DFT results

## the aqueous reaction SiHF(GeH3)2 + H2O → SiF(OH)(GeH3)2 + H2, undissociated molecules at 1 mol/L in pure water, no explicit solvent
ωB97M-V/C-PCM//B3LYP-D4 results
remark: checked against only a few measurements
Gibbs energy of reaction at 25 °C: -84.8 kJ/mol

## reaction CH₃COOH + Si(NH₂)₃(N(SiH₃)₂) → Si(NH₂)₃(OC(O)(CH₃)) + SiH₃(NHSiH₃) in aqueous solution, undissociated molecules at 1 mol/L in pure water, no explicit solvent
r2SCAN-D4/SMD//B3LYP-D4 results
remark: checked against only a few measurements
Gibbs energy of reaction at 25 °C: -28.8 kJ/mol

## CH₃C(O)OOH + GeF₃(SnH₃) → CH₃COOH + GeF₃(OSnH₃) (in water), undissociated molecules at 1 mol/L in pure water, no explicit solvent
DLPNO-CCSD(T)/CBS//B3LYP-D4 plus ωB97M-V/SMD solvation results
remark: checked against only a few measurements
Gibbs energy of reaction at 25 °C: -338.1 kJ/mol

## aqueous reaction CH3COOH + Ga(OH)2(PH2)(H2O) → Ga(OH)2(OC(O)(CH3))(H2O) + PH3, undissociated molecules at 1 mol/L in pure water, no explicit solvent
LC-ωPBE-D3(BJ)/SMD//B3LYP-D4 results
remark: checked against only a few measurements
Gibbs energy of reaction at 25 °C: -32.8 kJ/mol